Calculated properties

Crystal	Symmetry	System	Method	Remark	Result	experiment
CaNi2Zn2	I4/mmm, no. 139	-	r2SCAN	without LO-TO splitting	highest optical phonon frequency at Γ 250 1/cm	-
W3N	P6322	-	LDA	-	ΔE_f -0.26 eV per atom	-
BN	Fmm2, no. 42	-	B3LYP	-	computed band-gap energy 5.11 eV	BN (hexagonal, P63/mmc): band gap = 6.0 eV
InGa2Te2	R3m, no. 160	-	PBEsol	-	electronic DOS in a window of about ±0.2 eV centered on the Fermi energy 0.319 states/eV per atom; G_Hill 24.05 GPa; Young's modulus E in the Hill approximation 60.65 GPa; single-crystal elastic constant C11 72.26 GPa; single-crystal elastic constant C12 26.96 GPa; single-crystal elastic constant C13 28.59 GPa	-
RbMgTlF4	I4mm, no. 107	-2.4% biaxial strain parallel to (001)	PBEsol	-	energy relative to the unstrained structure 6.236 meV atom⁻¹; mean biaxial stress (tension positive) -2.703 GPa	-
CaHg2ZnS4	P3m1, no. 156	-	PBEsol	-	lowest Γ-point phonon frequency excluding acoustic modes (imaginary reported as negative) 19.87 1/cm; orientation-averaged phonon thermal conductivity at 300 K 1.172 W/(m K); in-plane (⊥ c) lattice thermal conductivity at 300 K 1.513 W/(m K); isotopically pure lattice thermal conductivity κ_pure at 300 K, averaged over x, y and z 1.177 W/(m K)	-
SrAg2PbCl6	R-3, no. 148	-	HSE06	without LO-TO splitting	highest optical phonon frequency at Γ 224 1/cm	-
Mg3Pt6CoNi2	C2/m, no. 12	-	PBEsol	-	electronic DOS in a window of about ±0.4 eV centered on the Fermi energy 0.840 states/eV per atom; spin polarization near E_F -32.00 %; largest single-site spin moment (m_max) 1.865 μ_B	-